First-principles data

crystal, symmetry, case, method, remark, barrier to splitting gaseous H2S in r2SCAN [eV]
(0001)-oriented Hf2Pd3Zn surface, "P-3m1, #164", -, DFT (r2SCAN), "on (0001), with the saddle 0.55 eV below the gas", 0.00
(103)-oriented La2Pd4GaGe3 surface, "P4mm, #99", -, DFT (r2SCAN), "on the second side of (103), with the saddle 0.51 eV below the gas", 0.00
(100)-oriented Pd5GaAs surface, "P4/mmm, #123", -, DFT (r2SCAN), "on (100), with the saddle 0.33 eV below the gas", 0.00
Mg2Ni3Si, R-3m, (01-12) surface, DFT (r2SCAN), "on (01−12), with the saddle 0.71 eV below the gas", 0.00
(111)-oriented Ni20Zn3B6 surface, "Fm-3m, #225", -, "the study of a molecule's splitting in DFT (r2SCAN, on a path from the gas that only a learned potential relaxed)", on the Ni6Zn side of (111), 0.00
(112)-oriented La2PdGa7 surface, "P4mm, #99", -, DFT (r2SCAN), "on the PdGa side of (112), with the saddle 0.56 eV below the gas", 0.00
(010)-oriented Tm5Ni2In4 surface, "Pbam, #55", -, "the study of a molecule's splitting in DFT (r2SCAN, on a path from the gas that only a learned potential relaxed)", on (010), 0.00
(11-21)-oriented GdNiZn surface, "P-62m, #189", -, "the study of a molecule's splitting in DFT (r2SCAN, on a path from the gas that only a learned potential relaxed)", on the GdNi side of (11−21), 0.00